First-principles data

Calculations on rhombohedral As2CLi2Th2 in R-3m with r²SCAN yield a modulus of elasticity in shear of 45.1 GPa and a tensile modulus of 113 GPa.

Calculations on monoclinic In2O12TeTi3 in C2 with r²SCAN yield a modulus of elasticity in shear of 83 GPa and a tensile modulus of 215 GPa.

With r²SCAN, we obtain for tetragonal Ge2LaPt2 a modulus of elasticity in shear of 36 GPa and a tensile modulus of 99 GPa.

Calculations on orthorhombic AsSY in Pnma with r²SCAN yield a modulus of elasticity in shear of 60 GPa and a tensile modulus of 146 GPa.

With r²SCAN, we obtain for ScAlSe3 in R3c a modulus of elasticity in shear of 32 GPa and a tensile modulus of 84 GPa.

Calculations on monoclinic rubidium tungstate (Rb2WO4) in C2/m with r2SCAN+rVV10 yield a modulus of elasticity in shear of 10 GPa and a tensile modulus of 28 GPa.

Calculations on tetragonal As2LuSc in P-4m2 with r²SCAN yield a modulus of elasticity in shear of 10 GPa and a tensile modulus of 29 GPa.

Calculations on orthorhombic C2Cl5Eu2La2 in Immm with r2SCAN+rVV10 yield a modulus of elasticity in shear of 23.3 GPa and a tensile modulus of 60 GPa.

With r²SCAN, we obtain for cubic ordered Zr0.5Ti0.5Re in Fm-3m a modulus of elasticity in shear of 80 GPa and a tensile modulus of 215 GPa.

With r²SCAN, we obtain for hexagonal Al3Ge2NiSm3 in P-62m a modulus of elasticity in shear of 56.4 GPa and a tensile modulus of 140 GPa.

With r²SCAN, we obtain for hexagonal Au5K in P6/mmm a modulus of elasticity in shear of 30 GPa and a tensile modulus of 80 GPa.

Calculations on CrSbO4 in P-421m with r2SCAN+U yield a modulus of elasticity in shear of 116 GPa and a tensile modulus of 295 GPa.

With r²SCAN, we obtain for hexagonal AlPdSc in P-62m a modulus of elasticity in shear of 35 GPa and a tensile modulus of 95 GPa.

Calculations on tetragonal rubidium tetrafluoroaluminate (RbAlF4) in P4/mbm with r2SCAN+rVV10 yield a modulus of elasticity in shear of 39 GPa and a tensile modulus of 96 GPa.

Calculations on orthorhombic AlLuSi in Cmcm with GGA-PBE yield a modulus of elasticity in shear of 65 GPa and a tensile modulus of 158 GPa.

Calculations on trigonal CMoW in P31m with r²SCAN yield a modulus of elasticity in shear of 164 GPa and a tensile modulus of 422 GPa.